Computed values

r2SCAN run on monoclinic Ti₂WCo₃Al₂Ge (space group Pm, No. 6) finished: mean density of states in a window of roughly ±0.4 eV centred on EF = 0.712 states/eV per atom
r2SCAN run on hexagonal Zr-Ag-Sn compound Zr₅AgSn₃ (space group P6₃/mcm, No. 193), gallium-for-tin substitution (Ga_Sn), x_Ga = 16.7% finished: mean density of states in a window of roughly ±0.4 eV centred on EF = 0.670 states/eV per atom
MS-B86bl run on hexagonal Mo-Al compound MoAl₅ (space group P6₃22, No. 182), tungsten-for-molybdenum substitution (W_Mo), site fraction 1/6 finished: mean density of states in a window of roughly ±0.4 eV centred on EF = 0.191 states/eV per atom
HSE06 run on cubic Mo-Al compound MoAl (space group Fd3̄m, No. 227), germanium-for-aluminum substitution (Ge_Al), site fraction 1/16 (remark: doubtful: the average over energy may be far from the value at the Fermi level itself, and can even change the other way) finished: mean density of states in a window of roughly ±0.4 eV centred on EF = 0.249 states/eV per atom
r2SCAN run on cubic Mn-Pd-Cu compound MnPdCu₄ (space group F4̄3m, No. 216), neutral copper-site vacancy (V_Cu), 24-atom supercell finished: mean density of states in a window of roughly ±0.4 eV centred on EF = 0.394 states/eV per atom, electron spin polarization in an energy window around EF = -14.90 %, total spin moment per cell = 17.8 μ_B, largest on-site spin moment = 4.332 μ_B
HSE06 run on trigonal SnGeSi₄ (space group P3̄m1, No. 164), neutral silicon-site vacancy (V_Si) (site 3 of 4), 36-atom supercell finished: mean density of states in a window of roughly ±0.4 eV centred on EF = 0.152 states/eV per atom
rev-vdW-DF2 run on hexagonal titanium gallium arsenide (Ti₁₀Ga₃As₃) (space group P6̄2m, No. 189) finished: mean density of states in a window of roughly ±0.4 eV centred on EF = 0.803 states/eV per atom
rev-vdW-DF2 run on rhombohedral Ir-Co compound IrCo (space group R3m, No. 160), iron-for-cobalt substitution (Fe_Co) (site 4 of 4), x_Fe = 25% (remark: not the ground state) finished: mean density of states in a window of roughly ±0.4 eV centred on EF = 1.292 states/eV per atom, electron spin polarization in an energy window around EF = -13.47 %, total spin moment per cell = 6.589 μ_B, largest on-site spin moment = 1.939 μ_B
vdW-DF-cx run on MoIr3Co2 (space group P-1) finished: mean density of states in a window of roughly ±0.4 eV centred on EF = 1.113 states/eV per atom, electron spin polarization in an energy window around EF = -15.59 %, largest on-site spin moment = 0.866 μ_B
r2SCAN-L run on tetragonal Zr-Ir-In compound ZrIr₂In (space group P4/mmm, No. 123), neutral zirconium-site vacancy (V_Zr), 32-atom supercell finished: mean density of states in a window of roughly ±0.4 eV centred on EF = 0.356 states/eV per atom
PBEsol run on cubic Co-Al compound Co₇Al (space group Fm3̄m, No. 225) finished: mean density of states in a window of roughly ±0.4 eV centred on EF = 1.370 states/eV per atom, electron spin polarization in an energy window around EF = -47.69 %, largest on-site spin moment = 1.423 μ_B
r2SCAN+D3(BJ) run on Hf2MoN3 (space group P-6m2), neutral N interstitial, 48-atom cell finished: mean density of states in a window of roughly ±0.4 eV centred on EF = 0.349 states/eV per atom
PBEsol run on Y2Au2Si3 (space group P21/m), neutral Si vacancy (3-fold site), 28-atom cell finished: mean density of states in a window of roughly ±0.4 eV centred on EF = 0.321 states/eV per atom
vdW-DF-cx run on orthorhombic Sc-Co-Mg-Zn compound Sc₂Co₄MgZn (space group Amm2, No. 38) finished: mean density of states in a window of roughly ±0.4 eV centred on EF = 1.022 states/eV per atom
PBEsol run on cubic Ti-Sn compound Ti₃Sn (space group Pm3̄m, No. 221), arsenic-for-tin substitution (As_Sn), site fraction 1/8 finished: mean density of states in a window of roughly ±0.4 eV centred on EF = 1.399 states/eV per atom
rVV10 run on tetragonal calcium iridium nickel phosphide (CaIrNiP₂) (space group I4̄m2, No. 119) finished: mean density of states in a window of roughly ±0.4 eV centred on EF = 0.620 states/eV per atom
WC run on rhombohedral hafnium indium nitride (Hf₂InN) (space group R3̄m, No. 166), carbon-for-nitrogen substitution (C_N), site fraction 1/7 finished: mean density of states in a window of roughly ±0.4 eV centred on EF = 0.362 states/eV per atom
r2SCAN run on tetragonal zirconium titanium nitride (ZrTiN₂) (space group I4₁/amd, No. 141), neutral titanium on the zirconium site (Ti_Zr), 32-atom supercell finished: mean density of states in a window of roughly ±0.4 eV centred on EF = 0.430 states/eV per atom
r2SCAN run on orthorhombic calcium iridium nickel antimonide (Ca₂IrNi₄Sb₃) (space group C222, No. 21), silver-for-nickel substitution (Ag_Ni) (site 3 of 3), site fraction 1/12 finished: mean density of states in a window of roughly ±0.4 eV centred on EF = 0.754 states/eV per atom
HSE06 run on titanium aluminium carbide 312 MAX phase, lithium-for-aluminum substitution (Li_Al), site fraction 1/8 finished: mean density of states in a window of roughly ±0.4 eV centred on EF = 0.284 states/eV per atom
SG4 run on tetragonal Mg-La-Pt compound Mg₂LaPt₂ (space group I4/mmm, No. 139), gold-for-platinum substitution (Au_Pt), site fraction 1/10 finished: mean density of states in a window of roughly ±0.4 eV centred on EF = 0.482 states/eV per atom
LAK run on MoRuGe2 (space group P21) finished: mean density of states in a window of roughly ±0.4 eV centred on EF = 0.620 states/eV per atom
r2SCAN run on Ag5Cu4 (space group R3) finished: mean density of states in a window of roughly ±0.4 eV centred on EF = 0.272 states/eV per atom
r2SCAN run on Heusler MgPd₂Sb, bismuth-for-antimony substitution (Bi_Sb), site fraction 1/8 finished: mean density of states in a window of roughly ±0.4 eV centred on EF = 0.303 states/eV per atom